Computed values

rev-vdW-DF2//r2SCAN+rVV10 run on (101) face of α-cristobalite (SiO2) bearing 4.9 single silanols (≡Si–OH) per square nanometre, reaction O-Al(OMe)2* + H2O → O-Al(OH)(OMe)* + MeOH (co-reactant's ligand exchange; following O-H* + Al(OMe)3 → O-Al(OMe)2* + MeOH; the grafted Al is bonded to one O and one OH of the surface), cell area 1.63 nm² (remark: r2SCAN+rVV10 missed its lab check on barriers) finished: E_act (adsorbed reactants → TS) = 0.36 eV, saddle-point energy relative to the reactant asymptote = -0.64 eV, E_a,rev (from adsorbed products) = 0.08 eV
HSE06 run on ordered Hf0.5Zr0.5O2 (No. 7), carbon–strontium defect pair (C_O–Sr_Hf), polar orthorhombic phase, Hf and Zr in alternate (001) planes, charge -1, spin 1/2, on the O site with 2 Hf and 1 Zr at a mean 2.11 Å, about C1 symmetry, nucleus: O with 2 Hf at 2.13 to 2.28 Å and 2 Zr at 2.18 to 2.20 Å, 2.62 Å from the atom with the most spin finished: PAW-sphere p spin population of the atom = 0.020 electrons